Computed values

Ga2Ge4O11 (P-1) / r²SCAN+rVV10 / net magnetic moment: 0.00 μB per atom
NiAs-type iron monoantimonide (P63/mmc) / DFT (r2SCAN) / net magnetic moment: 0.00 μB per atom
ordered Mg0.5Hg0.5SiP2 (I-4) / r²SCANh / net magnetic moment: 0.00 μB per atom
NbI2Br2 (Immm) / r²SCAN+rVV10 / net magnetic moment: 0.00 μB per atom
CaV4O6 (Cmcm) / DFT (r2SCAN) / net magnetic moment: 0.00 μB per atom
Ba2SnSe3F2 (Pnma) / DFT (r2SCAN) / net magnetic moment: 0.00 μB per atom
Sc2Br2Cl (C2/m) / DFT (r2SCAN) / net magnetic moment: 0.00 μB per atom
Ba2NpO5 (C2/c) / DFT (r2SCAN) / net magnetic moment: 0.00 μB per atom
ordered ZrSn0.25Si0.75 (P21/m) / DFT (r2SCAN) / net magnetic moment: 0.00 μB per atom
Sc2O (I41/amd) / r²SCAN+rVV10 / net magnetic moment: 0.00 μB per atom
Ba2NbN3 (C2/c) / DFT (r2SCAN) / net magnetic moment: 0.00 μB per atom
Y2ScGe2 (P4/mbm) / optB86b-vdW / net magnetic moment: 0.00 μB per atom
Sr5V3O12F (P63/m) / DFT (r2SCAN) / net magnetic moment: 0.00 μB per atom
Pd7Ga (Fm-3m) / DFT (r2SCAN) / net magnetic moment: 0.00 μB per atom
Sc7P3 (P63mc) / r²SCAN+rVV10 (remark: the magnetic order is undecided) / net magnetic moment: 0.11 μB per atom
NiPtO2 (R-3m) / DFT (r2SCAN) / net magnetic moment: 0.26 μB per atom
carrollite (copper cobalt sulfide) / DFT (r2SCAN) / net magnetic moment: 0.00 μB per atom
La2PbO (R-3m) / hybrid DFT (HSE06) / net magnetic moment: 0.00 μB per atom
α-aluminium trifluoride / DFT (r2SCAN) / net magnetic moment: 0.00 μB per atom
double perovskite Ba2ScSbO6 / r²SCAN+U / net magnetic moment: 0.00 μB per atom
zinc telluride / r²SCANh / net magnetic moment: 0.00 μB per atom
Ca2Ru3CuGe4 (P-4m2) / DFT (r2SCAN) (remark: the magnetic order is undecided) / net magnetic moment: 0.00 μB per atom
ordered Sb2Te1.5S1.5 (R3m) / HSE06+D3 / net magnetic moment: 0.00 μB per atom
Y3Si2 (P4/mbm) / optB86b-vdW / net magnetic moment: 0.00 μB per atom
lanthanum orthoantimonate (Pbcn) / hybrid DFT (HSE06) / net magnetic moment: 0.00 μB per atom
Zr2Be2Hg (Cmmm) / DFT (r2SCAN) / net magnetic moment: 0.00 μB per atom
Li3YBi2 (P-3m1) / r²SCAN+rVV10 / net magnetic moment: 0.00 μB per atom
Zr3Mo3P2N (P-62m) / DFT (r2SCAN) / net magnetic moment: 0.00 μB per atom
Th2NiC2 (I4/mmm) / r²SCAN+rVV10 / net magnetic moment: 0.00 μB per atom
Hf2NbTc3 (P4/mmm) / r²SCAN+rVV10 / net magnetic moment: 0.00 μB per atom
Pb3CdNb2O9 (Cm) / DFT (r2SCAN) / net magnetic moment: 0.00 μB per atom
Sc3VO6 (Ibca) / r²SCAN+U (remark: the magnetic order is undecided) / net magnetic moment: 0.00 μB per atom